RPA, on RPBE's structures predicts that the (001) surface of CuGeAsTe (C2/m) (sites: 1) has an E_ads^RPA(COOH) of 0.09 eV, an E_ads^RPA(HCOO) of 0.11 eV and a random-phase approximation (RPA) relative adsorption energy ΔEad(COOH) − ΔEad(HCOO) of -0.03 eV.